Computed values

Compound	Symmetry	System	Method	Remark	Result
rock-salt PbSe	Fm-3m	Ta on Pb's site	HSE06 + a hydrogenic model with r2SCAN's band mass	spin-orbit coupling matters here, and is left out; less sure for a partly filled d or f shell; this method missed its lab check	ε(3+/2+) − Ev 0.72 eV; Ec − ε(3+/2+) 0.00 eV; ε(2+/1+) − Ev 0.72 eV; Ec − ε(2+/1+) 0.00 eV; ε(1+/0) − Ev 0.72 eV; Ec − ε(1+/0) 0.00 eV
alpha-quartz germanium dioxide	P3121	nearest-neighbor Hf_Ge–P_Ge pair, lowest-energy configuration for each charge state	r²SCAN	not checked against measurements	relaxation volume in charge state +1 with the Fermi level at the valence band maximum 7.9 Å3; charge-state +1 relaxation volume, Fermi level pinned to the conduction band edge 14.6 Å3; strain derivative of the defect formation energy, dE_f/dε, for biaxial tension in the (001) plane, q = +1, EF at the VBM -26 meV/%; strain sensitivity of the defect formation energy under [100] uniaxial tensile stress, signed minimum over orientations (q = +1, Fermi level at VBM) -35 meV/%; formation energy change per unit tensile strain under [100] uniaxial stress, highest value over orientations, q = +1, EF at the valence band maximum 38 meV/%
amorphous GaZnO_x (Ga/Zn = 1/1)	-	Zn atom (bonded to 4 O; 3.90 Å from the defect) at interstitial H (charge -1; as H on metal; nearest metals Zn at 1.6 Å, Zn at 1.7 Å, Ga at 3.2 Å, Ga at 3.2 Å and Ga at 3.5 Å)	r²SCAN	not checked against measurements; a learned potential made the glass; usually not the lowest form at this charge; includes a lasting rearrangement of the glass; without the cell's charged background, about 0.2 eV higher per unit of positive charge; with the core hole its sign may differ	initial-state Zn 1s core-level binding energy shift relative to the Zn average in the defect-free film -0.19 eV; defect-induced initial-state shift in the Zn 1s binding energy of the same atom 0.00 eV
Ti_i in amorphous AlN	-	most stable site in each amorphous cell, cell-averaged	HSE06 on r2SCAN geometries	not checked against measurements; a learned potential made the glass; charge or spin leaves the guest in some cells	ε(4+/3+) − Ev 1.32 eV; ε(3+/2+) − Ev 1.35 eV
boron arsenide	F-43m	He in an interstitial site at the coherent twin boundary with (111) twin plane, rotation twin, 0 charge state, zero of energy at the guest's most stable bulk position	r2SCAN (VASP)	not checked against measurements	relative energy of the site coordinated by 3 B and 3 As atoms, 0.1 Å from the fault centre towards the anion-terminated face -0.426 eV; E_site (2.4 Å from the fault midplane toward the cation face, neighbors: 4 B) 0.015 eV; E_site (5.2 Å from the fault midplane toward the cation face, neighbors: 4 B) 0.000 eV; E_site (5.9 Å from the fault midplane toward the cation face, neighbors: 4 As) 0.283 eV; relative defect energy ΔE at a site neighbouring 4 As, 8.0 Å from the fault mid-plane on the anion-face side 0.282 eV
A-lanthanum oxide	-	nearest-neighbor Si_La–O_i pair, charge -1, on the O site with 4 La at 2.37 to 2.45 Å, atom: O with 1 Si at 1.68 Å and 3 La at 2.63 to 2.77 Å, 1.7 Å from the defect	r2SCAN ΔSCF	such values missed their lab check	O 1s BE shift referenced to the same crystallographic site in the pristine host 0.84 eV; O 1s BE shift referenced to the mean over O sites in the pristine host 0.97 eV; initial-state component of the oxygen 1s XPS chemical shift, referenced to the same crystallographic site in the defect-free host 0.32 eV; final-state contribution to the O 1s core-level shift relative to the same site in the perfect crystal 0.52 eV
gaseous AlMe2(OSiH3)	-	name: dimethyl(siloxo)aluminium	G0W0@ωB97X-D3(BJ)//ωB97X-D3(BJ)	not checked against measurements	binding energy of occupied level 8, counted from the highest, with levels of like energy grouped 15.2 eV; binding energy of occupied level 9, counted from the highest, with levels of like energy grouped 18.3 eV; binding energy of occupied level 10, counted from the highest, with levels of like energy grouped 22.1 eV; binding energy of occupied level 11, counted from the highest, with levels of like energy grouped 29.9 eV
ordered Hf0.5Zr0.5O2	Pc	nearest-neighbor Ga_Hf–Si_Hf pair, polar orthorhombic phase, Hf and Zr in alternate (001) planes, charge 0, spin 1/2, about C1 symmetry, nucleus: Zr with 7 O at 2.04 to 2.33 Å, 3.45 Å from the atom with the most spin	DD-PBE0 on HSE06 geometries	a lower, rearranged state exists; the isotropic part is numerically unsure by about 3 MHz; the isotropic part lacks core polarization	isotropic ⁹¹Zr HFCC 4.14 MHz
reaction N2H4* → 2 NH2* on Ir(211) precovered with 1.6 hfac per nm²	-	1.82 nm² cell, hfac: hexafluoroacetylacetonate	optB88-vdW//rev-vdW-DF2	the same calculation in rev-vdW-DF2 missed its lab check on clean surfaces' barriers; any barrier to entering the layer is left out	transition-state energy referenced to the vapour-phase reactant -2.45 eV
monoclinic HfO2	P21/c	In on Hf's site next to interstitial Li, charge -1, spin 1/2, about C1 symmetry	r2SCAN on HSE06 geometries	this charge is never the stable one	total net spin on hafnium atoms 0.64 electrons; total net spin on indium atoms 0.00 electrons; total net spin on lithium atoms 0.01 electrons; total net spin on oxygen atoms 0.35 electrons
gas-phase dissociation MnCp(CO)2(NH3) → MnCp(CO)(NH3) + CO	-	-	r2SCAN-D4//ωB97X-D3(BJ)	not checked against measurements; the double hybrid and the other functionals disagree; a ground state's spin is unsure	bond dissociation energy at 0 K 2.07 eV
AlTi2N	P63/mmc	Rh_i center	optB86b-vdW on r2SCAN geometries	not checked against measurements	dissolution energy of Rh, referenced to bulk Rh 0.80 eV
Re atom occupying an Ta site in amorphous Ir45Ta55	-	mean value over the sites sampled	r²SCAN	not checked against measurements; a learned potential made the glass; only 2 sites gave a value; sites were chosen for an easy hop of the host's atom	dopant–vacancy pair binding energy, adjacent Ta vacancy, positive if attractive -0.86 eV; barrier to jump into a neighbouring Ta vacancy 1.04 eV
reaction MoCp(CO)2(NO)* → Mo(cyclo[CCHCHCHCH])(CO)2(NO)* + H* on Mo(110) precovered with 11.4 O per nm²	-	slab area 1.75 × 10⁻¹⁴ cm² per cell	RPBE//rev-vdW-DF2	the layer rearranges into a higher form than its reference, and a lower one may exist; the layer has a lower arrangement that the search missed	forward barrier Ea,fwd, referenced to the adsorbed reactant 1.28 eV
hafnium carbide	Fm-3m	Cd_Hf center	optB86b-vdW on r2SCAN geometries	not checked against measurements	defect formation energy of dissolved Cd, chemical potentials fixed by bulk Cd and bulk Hf 7.20 eV
ZrSe2 monolayer on a polar CuBiP2Se6 monolayer	-	√3×√3 ZrSe2 on the Cu side of the 1×1 polar layer, rotated 30°, polar layer strained to match and polarized toward the interface	rev-vdW-DF2	not checked against measurements	calculated electronic band gap 0.39 eV
reaction Ru(cymene)(chd)* → Ru(cyclo[C(CH(CH2)(CH3))CHCHC(CH3)CHCH])(chd)* + H* on Ru(10-15) precovered with 11.8 H per nm²	-	1.69 nm² cell, chd: 1,3-cyclohexadiene, cymene: p-cymene	harmonic transition-state theory on optB88-vdW//rev-vdW-DF2	the same calculation in rev-vdW-DF2 missed its lab check on clean surfaces' barriers; an adsorbate's ring lies on the surface, and has nearly left its metal; an adsorbed state may be short-lived; it may split as it lands; the barrier may be far too high, as the path may not begin at the reactant's lowest pose; may be too fast, as any rise to the separated fragments isn't counted	log10 of the forward rate constant in s⁻¹ at 200 °C 0.0; log10 of the forward rate constant in s⁻¹ at 300 °C 2.1; log10 of the forward rate constant in s⁻¹ at 400 °C 3.5
added boron atom in amorphous WN	-	in one cell, at the highest saddle of the easiest endless path, with nearby atoms N 1.46, W 2.07, W 2.15, W 2.39 Å away	r²SCAN	a learned potential made the glass	Bader charge QB of boron 0.62 e; B partial volume (approx.) 6.9 Å3; maximum host-atom displacement d_max (found for tungsten) 0.58 Å
Pt diffusion along the coincidence interface of Cu(111) with bcc Ta(110)	-	14:10 lattice match, 10.2° rotation, strains of 3.1% and -2.7% in Ta	r²SCAN	this method missed its lab check; an idealized interface	substitutional platinum energy relative to the most stable platinum state there 0.00 eV; ΔE(Pt_Cu–V_Cu) vs. the lowest-energy Pt configuration there 0.48 eV
otherwise pristine GaP(110) surface	-	reaction Ga(CH3)2* → GaCH3* + CH3* (decomposition of an adsorbed fragment; the group's CH3 moves to a surface Ga atom that is bonded to its site, and its Ga atom bonds to a surface Ga atom that is bonded to its site) at two bonded surface atoms (Ga-CH3 and P-Ga(CH3)2), simulation box cross-sectional area: 1.25 nm2	transition-state theory on HSE06-D3(BJ)//r2SCAN+rVV10	r2SCAN+rVV10 missed its lab check on barriers	log₁₀(k/s⁻¹) for barrier crossing at 400 °C 7.9; log₁₀(k/s⁻¹) for barrier crossing at 550 °C 8.7; log₁₀(k/s⁻¹) for barrier crossing at 700 °C 9.3
(101) face of α-cristobalite (SiO2) bearing 4.9 single silanols (≡Si–OH) per square nanometre	-	reaction O-AlCl(OH)* + H2O → O-Al(OH)2* + HCl (co-reactant's ligand exchange; following O-H* + AlCl3 → O-AlCl2* + HCl and then O-AlCl2* + H2O → O-AlCl(OH)* + HCl; the grafted Al is bonded to one O and one OH of the surface), simulation box cross-sectional area: 1.63 nm2	rev-vdW-DF2//r2SCAN+rVV10	r2SCAN+rVV10 missed its lab check on barriers; a higher saddle may lie on the way	activation energy from the adsorbed state 0.92 eV; ETS relative to the separated reactants 0.01 eV; backward barrier from an intermediate 0.60 eV; overall activation energy (maximum energy increase from any state to any later state, including desorption) 1.24 eV
pristine monoclinic ZrO2(-111)	-	C atom (bonded to H and 2 C, and to Zr of the surface; one of 3 alike) of intact adsorbed MgCp2, 0.75 nm⁻² coverage	HSE06 ΔSCF on r2SCAN+rVV10 geometries	its lab check passed, but had no case like this; partly dissociated, with a bond stretched by over 18%	C 1s binding energy (referenced to the vacuum level of the adsorbate-free surface, calibrated to one measured line) 289.00 eV
4H-silicon carbide	-	nearest-neighbor Ge_Si–H_i pair, at the k site of the Si sublattice, magnetization 0 μB (charge state +1) and 1 μB (charge state 0), metastable geometry in charge state +1	r²SCAN	a lower electronic state was found; one charge is never the lowest (negative U); one vibration describes it poorly; from an extrapolated curve; such values missed their lab check	Huang–Rhys factor for lattice relaxation after the charge-state change +1 → 0, evaluated in charge state 0 24
V2N	P-31m	Mg migration by the vacancy mechanism, on V's site, paired with a vacancy of V	r²SCAN	-	Bader charge of Mg in the lowest-energy configuration 1.63 e; Mg magnetic moment in the lowest-energy configuration 0 Bohr magnetons; ΔV_rel (ground state) -0.4 Å3; shortest Mg-N distance in the lowest-energy state 2.02 Å